First-principles data

## Fm$\bar{3}$m Rh (111)/Pnma SrV$_{2}$O$_{6}$ (001) interface
r²SCAN+rVV10 with HSE06 band edges results
remark: this method failed a lab check: a barrier's change between two metals on one substrate
Schottky barrier height for electrons: 0.57 eV
Schottky barrier height for holes: 3.63 eV

## Mo$_{3}$Ge/H-terminated diamond (001) stack
r²SCAN with HSE06 band edges results
remark: this method failed its lab check
Schottky barrier height for electrons: 4.89 eV
Schottky barrier height for holes: 0.41 eV

## I4/mcm Zr$_{2}$Si (211)/R$\bar{3}$m KNdTe$_{2}$ (10$\bar{1}$4) interface
r²SCAN+rVV10 with HSE06 band edges results
remark: this method failed a lab check: a barrier's change between two metals on one substrate; 4f levels left out
Schottky barrier height for electrons: 0.25 eV
Schottky barrier height for holes: 1.34 eV

## TiCu$_{2}$Al/InGaAs$_{2}$ (110) stack
r²SCAN with HSE06 band edges results
remark: this method failed its lab check
Schottky barrier height for electrons: -0.35 eV
Schottky barrier height for holes: 0.87 eV

## Im$\bar{3}$m V (110)/F$\bar{4}$3m BP (110) interface
r²SCAN+rVV10 with HSE06 band edges results
remark: this method failed a lab check: a barrier's change between two metals on one substrate
Schottky barrier height for electrons: 1.02 eV
Schottky barrier height for holes: 0.93 eV

## Zr$_{5}$Pb$_{3}$/α-Ga$_{2}$O$_{3}$ (0001) stack
r²SCAN with HSE06 band edges results
remark: this method failed its lab check
Schottky barrier height for electrons: -0.32 eV
Schottky barrier height for holes: 4.94 eV

## Er$_{5}$Si$_{3}$/Si (001) stack
r²SCAN with HSE06 band edges results
remark: this method failed its lab check; 4f levels left out
Schottky barrier height for electrons: 0.24 eV
Schottky barrier height for holes: 0.88 eV

## a-MgO/GaSb interface
r²SCAN with hybrid band edges results
remark: a learned potential made the glass; this method failed its lab check
CBO (barrier for electrons): 1.693 eV
VBO (barrier for holes): 3.451 eV

## R$\bar{3}$m Bi$_{3}$Se$_{4}$ (0001)/I4/mmm KAgO (211) interface
r²SCAN+rVV10 with HSE06 band edges results
remark: this method failed a lab check: a barrier's change between two metals on one substrate
Schottky barrier height for electrons: 2.14 eV
Schottky barrier height for holes: 0.82 eV

## GdSi/Si (001) stack, with Pd segregated at the interface
r²SCAN with HSE06 band edges results
remark: this method failed its lab check; 4f levels left out
Schottky barrier height for electrons: 0.38 eV
Schottky barrier height for holes: 0.74 eV

## R$\bar{3}$m PdCoO$_{2}$ (01$\bar{1}$2)/R$\bar{3}$ ScCl$_{3}$ (0001) interface
r²SCAN+rVV10 with HSE06 band edges results
remark: this method failed a lab check: a barrier's change between two metals on one substrate
Schottky barrier height for electrons: 0.94 eV
Schottky barrier height for holes: 4.21 eV

## monolayer WSi2N4 on Mg(0001)
r²SCAN+rVV10 with HSE06 band edges results
remark: this method failed a lab check: a barrier's change between two contacts, against spectra
Schottky barrier height for electrons: 0.737 eV
Schottky barrier height for holes: 1.957 eV